The band of the antisymmetric deformation of CH3 bonded to Si (mixed with the umbrella of CH3 bonded to N; 5 modes per cell) at the reacting site after the step SiMe3(NMe2) → SiMe3* + NMe2* on clean β-Si3N4(0001) surface (1.5 nm² per periodic cell) was studied in rev-vdW-DF2 (remark: not checked against measurements; the product may have lower forms), where its out-of-plane IR intensity per cell equals 6.2 km/mol.
Within PBE0-D3(BJ)//ωB97X-D3(BJ), the gas-phase ligand-exchange reaction RuOF4 + BCl3 → RuOClF3 + BCl2F (remark: not checked against measurements; part of the path wasn't followed, so the barrier may be higher) is found to have an enthalpic barrier at 298 K from infinitely separated reactants along the singlet reaction path of 26.1 kJ/mol.
A C atom (in C4H9S; bonded to 3 H and C) of reacted BuSH (split into C4H9S (on Si) and H (on Si)) on bare (010) surface of NiSi (space group Pnma, b < a and b < c) (adsorbed at a surface density of 0.89 × 10¹⁴ per cm²) was studied in RPBE ΔSCF on r2SCAN+rVV10 geometries (remark: its lab check passed, but had no case like this; the thin slab distorts; the surface is metastable, as it has a lower form; other products may be lower; the hole is probably overscreened in this small cell), where its BE(C 1s) relative to the Fermi edge with single-line experimental calibration equals 285.21 eV.
a shorted capacitor of polar (Pca21) Hf0.5Zr0.5O2 (001) between O-ended IrO2(100) electrodes (6 cation planes thick, ordered alloy, rutile IrO2 strained to fit the film, abrupt single-domain model, polarization counted from cubic fluorite, polarity named as it started, at the interface that the polarization points away from) was studied in r2SCAN+rVV10 (remark: not checked against measurements; the film distorted out of its phase; the film reconstructed here), where its vertical distance between the outermost film cations and the electrode's surface plane equals 1.65 Å, its interface-plane rumpling on the electrode side equals 0.35 Å, its QTAIM charge per unit area on the closer half of the electrode equals -1.19 e/nm², its avg. Bader charge, outermost film O equals -1.10 e and its maximum height of the film's O atoms above its outermost cation plane equals 1.44 Å.
SiH3SiH2 on Si-terminated CoSi2(111) with a preadsorbed PF3 density of 1.8 × 10¹⁴ cm⁻² (slab cell with a surface area of 1.12 nm²) was studied in optB88-vdW//rev-vdW-DF2 (remark: the same calculation in rev-vdW-DF2 missed its lab check on clean surfaces; an adsorbed state may be short-lived), where its formation energy ΔEf with respect to gaseous SiH4 and H2 equals -0.77 eV.
Within PBE0-D3(BJ)//ωB97X-D3(BJ), the gas-phase ligand-exchange reaction Rh(C2H5)2Cl + Zn(C2H5)2 → Rh(C2H5)3 + Zn(C2H5)Cl (remark: not checked against measurements) is found to have a reaction enthalpy ΔHr (298 K) of -55.5 kJ/mol.
W replacing Cd (W_Cd) in ordered Mg0.75Cd0.25Te (space group P-43m) (atomically ordered alloy) was studied in DFT-HSE06, where its highest thermodynamically stable charge state equals 2 e and its lowest thermodynamically stable charge state equals -1 e.
Within r2SCAN+rVV10, a top Ga atom (originally bonded to 5 F) carrying 3 Br (the surface has 3 F fewer) on GaF3(01-12) at its fivefold site (2.01 nm² cell) (remark: a state may be metastable) is found to have a q_Bader(Ga) of 1.69 e, a total Bader charge on the ligands of -1.29 e, a displacement of the Ga atom toward the vacuum of 2.45 Å, a shortest bond distance from the Ga atom to the surface of 1.87 Å and a number of bonds anchoring the gallium atom to the surface that remain of 2.
Within ωB97X-D3(BJ), gaseous SiH2ISiF2I is found to have a μ of 1.44 D.
Within DFT-r2SCAN, polar o-HfO2 co-doped on the cation sublattice with Y (6.25%) and Ta (6.25%) (-2% biaxially strained (001) film, disorder represented by a single Hf28Y2Ta2O64 SQS, concerted polarization flip, polar and spacer layers exchanging roles) (remark: not checked against measurements) is found to have an activation barrier for ferroelectric switching of 75.7 meV per formula unit, an energy of the polarization-reversed state with respect to the starting state, for a fixed dopant arrangement of -1.9 meV per formula unit and a spontaneous polarisation along c, taken as half the switched charge of 58.1 μC/cm².
Within DFT-r2SCAN, B on Mg's site next to Ti on Mg's site in MgO (space group Fm-3m) (charge +3) is found to have an O Bader charge (mean of 2 atoms, 1.6 Å from defect centre) of -1.44 e, a Bader charge of one O atom 1.9 Å from the defect center of -1.66 e, a Bader charge of one O atom 2.5 Å from the defect center of -1.54 e, an O Bader charge (mean of 3 atoms, 2.7 Å from defect centre) of -1.65 e, a Bader charge of one O atom 2.9 Å from the defect center of -1.52 e and a Mg Bader charge (mean of 2 atoms, 3.6 Å from defect centre) of 1.66 e.
Within DFT-HSE06, a Si atom (bonded to 2 Si at 2.35 to 2.48 Å and 1 Ge at 2.40 Å; 2.1 Å from the defect's centre; 6.3 Å into the Si0.5Ge0.5 from the interface) at a Ge vacancy (charge 0; 4.9 Å into the Si0.5Ge0.5 from the interface) in a stack of pseudomorphic Si0.5Ge0.5 on Si(001) (remark: one small model of the interface) is found to have a ground-state Si partial charge from intrinsic atomic orbitals of 0.01 e.
Mn cluster with 6 atoms on Rh(111) (most stable 3D or vertical isomer) was studied in DFT-PBEsol, where its closest Mn···Mn contact within the cluster equals 2.28 Å, its nearest-neighbour distance to surface Rh equals 2.43 Å, its net atomic charge summed over the cluster, Bader method equals 2.06 e, its net spin magnetisation of the cluster by Hirshfeld partitioning equals 9.3 μB and its binding energy of the cluster to the surface, relative to the free cluster in the same frozen geometry (positive if bound) equals 14.75 eV.
An O atom (bonded to 2 Ga at 1.79 to 1.83 Å) in Ga2O3 in the amorphous phase (defect-free, melt-quenched sample 5) was studied in HSE06 on r2SCAN geometries (remark: such values missed their lab check; a learned potential made the glass), where its NQCC C_Q for ¹⁷O equals 5.67 MHz.
O at an interstitial site in amorphous In-Ga oxide (In:Ga = 3:1 at. ratio) (mean of the values at the individual sites) was studied in r2SCAN + transition-state theory (remark: a learned potential made the glass; not checked against measurements; it may sooner change its charge at some sites; a lower hop is often missed; leaves out hops that are too fast for the theory, which lowers the mean), where its log10 of the lowest-barrier hop rate per second, charge -2, spare oxide ion moving on, at 100 °C equals 2.0, its log10 of the lowest-barrier hop rate per second, charge -2, spare oxide ion moving on, at 250 °C equals 5.2 and its log10 of the lowest-barrier hop rate per second, charge -2, spare oxide ion moving on, at 400 °C equals 7.0.
An O atom (neighbours Zn at 1.86 Å (which has 4 O), Zn at 2.01 Å (5 O), In at 2.12 Å (5 O), In at 2.27 Å (5 O); 2.72 Å from the defect) at an O vacancy (charge 0; the missing O was bonded to 2 In and 2 Zn; nearest metals In at 1.6 Å, Zn at 1.9 Å, In at 2.2 Å, Zn at 2.7 Å and In at 3.8 Å) in amorphous InZnO_x (In/Zn = 5/1) was studied in LAK ΔSCF on r2SCAN geometries (remark: not checked against measurements; a learned potential made the glass; it may ionize in a larger cell), where its O 1s chemical shift in binding energy, referenced to the average of all O sites in the defect-free film equals 0.35 eV.
The complex formed by the O vacancy and N replacing O (V_O–N_O) in monoclinic hafnium oxide (space group P21/c) (4-fold Hf-coordinated O site (mean distance 2.20 Å) and 3-fold Hf-coordinated O site (mean distance 2.08 Å), total magnetic moment 1 μB for q = +2 and 0 μB for q = +1, metastable configuration for q = +2) was studied in DD-r2SCAN (remark: one charge is never the lowest (negative U); the host also self-traps holes; such barriers missed their lab check, and real ones can be far lower), where its Marcus barrier for valence-band hole capture by the +1 charge state equals 0.00 eV.
Within DFT-r2SCAN, a Zn atom (bonded to 5 O; 2.54 Å from the defect) at interstitial H (charge -1; as a hydroxyl; nearest metals Ga at 2.4 Å, Zn at 2.5 Å, In at 2.6 Å, In at 2.8 Å and In at 2.9 Å) in amorphous In-Ga-Zn oxide (In:Ga:Zn = 3:1:1) (remark: such values missed their lab check; a learned potential made the glass; it may ionize in a larger cell; metals trap two of the electrons, and in HSE06 such forms are almost never as stable as charge +1; includes a lasting rearrangement of the glass) is found to have an electric quadrupole interaction constant C_Q(⁶⁷Zn) of -15.0 MHz and an electric-field-gradient (EFG) asymmetry η of 0.63.
Within PBEsol ΔSCF on r2SCAN+rVV10 geometries, a Ti atom (in I3Ti; bonded to 3 I, and to 4 Mo of the surface) of reacted TiI4 (split into I3Ti (on Mo) and I (on Mo)) on bare Mo(110) (coverage 0.89 per nm²) (remark: its lab check passed, but had no case like this; its calibration, in a metal, may not carry over; other products may be lower; less sure for a transition metal in a compound) is found to have a BE(Ti 2p3/2) relative to the Fermi edge with single-line experimental calibration of 453.74 eV.
The complex formed by Y replacing Hf and N replacing O (Y_Hf–N_O) in zircon-type hafnium silicate (q = 0, S = 1, approx. Cs point group) was studied in r2SCAN on HSE06 geometries (remark: such values missed their lab check; not corrected for spin contamination), where its ZFS parameter D (spin-spin only) equals 44505 MHz and its magnitude of the zero-field splitting parameter E (spin-spin contribution only) equals 237 MHz.
Within DFT-r2SCAN, the complex formed by Ti replacing Hf and N replacing O (Ti_Hf–N_O) in ordered Hf0.5Zr0.5O2 (space group Pc) (C1-symmetry defect of charge +3 at a 3-fold coordinated oxygen site, polar orthorhombic structure with alternating (001) layers of hafnium and zirconium) is found to have a ⟨d(N–O)⟩ over 2 O neighbors of the defect N of 1.445 Å and a total spin magnetic moment of 0 μB.
The band of the antisymmetric deformation of CH3 bonded to two Al (2 modes per cell) at the reacting site after the step O-SiMe3* + Al2Me6 → O-Al2Me5* + SiMe4 (earlier: SiMe3(NMe2) binds at O-H and loses NMe2 as HNMe2) on (101) surface of α-cristobalite SiO2 with 4.9 Q³ silanols/nm² (1.6 nm² per periodic cell) was studied in rev-vdW-DF2 (remark: such values missed their lab check in r2SCAN+rVV10; the product may have lower forms), where its harmonic freq. (intensity-weighted avg.) equals 1381 cm⁻¹.
A surface N atom (bonded to 3 Ga; accepting an H bond from N; 1.6 Å below the adsorbate-free surface's top heavy atom) beside reacted Hf(NMe2)4 (turned into C8H25HfN4 (with H from the slab, on F)) on GaN(10-10), with one F on each top Ga and one H on each top N (coverage 1.01 per nm²) was studied in r2SCAN+rVV10 (remark: other products may be lower), where its bonded N–Ga distance equals 1.87 Å and its hydrogen-bond distance to the H of the donor N–H group equals 2.06 Å.
Within HSE06-D3(BJ), the band of the bend of NH bonded to Al and Hf (mixed with the Hf-N stretch of NH bonded to Al and Hf; the higher in wavenumber of 2 such; one mode per cell) at the reacting site after the step N-H* + HfCl4 → N-HfCl3* + HCl on (NH2 + H)/AlN(10-10) at full coverage (one NH2 atop each surface Al, one H atop each surface N) (0.9 nm² per periodic cell) (remark: not checked against measurements; this method's intensities are noisy here, and weak ones by twofold or more; the product may have lower forms) is found to have an out-of-plane IR intensity per cell of 84 km/mol.
Within transition-state theory with Eckart tunneling on ωB97M-V//ωB97X-D3(BJ), the homogeneous gas reaction in which RhCl(CO)2 oxidatively adds HF to afford RhHClF(CO)2 (remark: this method missed its lab check on rates; may be far slower at low pressure) is found to have a log10 of the fraction of collisions leading to reaction at 100 °C (high-pressure limit) of -12.3, a log10 of the fraction of collisions leading to reaction at 200 °C (high-pressure limit) of -10.5, a log10 of the fraction of collisions leading to reaction at 300 °C (high-pressure limit) of -9.4 and a log10 of the fraction of collisions leading to reaction at 400 °C (high-pressure limit) of -8.5.
The complex formed by the H interstitial and Mg replacing Al (H_i–Mg_Al) in corundum (alumina) (net spin moment: 0 μB for charge 0, 1 μB for charge -1, metastable defect configuration for charge 0) was studied in HISS + one-dimensional multiphonon theory with HSE06 coupling (remark: one charge is never the lowest (negative U); one vibration describes it poorly; from an extrapolated curve; such values missed their lab check badly, and real capture can be far faster), where its electron trapping cross-section at room temperature, direct multiphonon mechanism, trap charge 0 before capture equals 2.6e-19 cm².
A surface O atom (bonded to 2 Cu, and to Si of the adsorbate; level with the adsorbate-free surface's top heavy atom) beside reacted SiH2(NEt2)2 (split into C8H21N2Si (on Cu and O) and H (on Cu)) on bare Cu2O(111) (coverage 0.81 per nm²) was studied in r2SCAN on r2SCAN+rVV10 geometries (remark: another termination may be more stable; the surface is metastable, as it has a lower form; includes a rearrangement of the slab; other products may be lower), where its Q_Bader of O (ground state) equals -1.43 e and its O Bader charge (core-hole state, incl. hole charge) equals -0.88 e.
Within DFT-HSE06, an O vacancy near the interface of SiO2 on Si(001) (0.1 Å into the Si from interface 1, total charge +1, reaction: Si-H-Si → Si-Si + H on a nearby anion) (remark: one path at one site in one model; more than one step, with one saddle converged; not checked against measurements) is found to have a forward activation energy of 1.39 eV.
Within DFT-r2SCAN, Au replacing Ti (Au_Ti) in cubic perovskite strontium titanate (remark: this charge state isn't settled) is found to have a Bader charge on Au for defect charge state q = -1 of 1.27 e.
Sb_3 cluster on TiN(111) with NH at 100% of the next-layer N sites (lowest-energy structure found, unreacted with the surface) was studied in RPBE (remark: the same calculation in r2SCAN+rVV10 missed its lab check; a lower flat form between the capping groups may have been missed; another search's cluster is lower in this method; an idealized termination), where its mean adsorption energy per atom relative to free atoms (positive = exothermic) equals 1.73 eV.
Within RPBE//r2SCAN+rVV10, the reaction Sn(CH3COO)3* + F* + CH3COOH(g) → Sn(CH3COO)4* + HF(g) at a top Sn atom (originally bonded to 6 F) on (001)-oriented SnF4 surface (1.65 nm² slab cell) (remark: not checked against measurements) is found to have an energy change on ligand uptake of 0.21 eV.
An In atom (bonded to 7 O; 3.62 Å from the defect) at interstitial H (charge -1; as H on metal; nearest metals In at 2.0 Å, In at 2.0 Å, Ga at 3.0 Å, Ga at 3.2 Å and In at 3.5 Å) in amorphous In-Ga oxide (In:Ga = 2:1) was studied in HSE06 on r2SCAN geometries (remark: such values missed their lab check, which had only other elements; a learned potential made the glass; usually not the lowest form at this charge; includes a lasting rearrangement of the glass), where its ¹¹⁵In C_Q equals 116 MHz.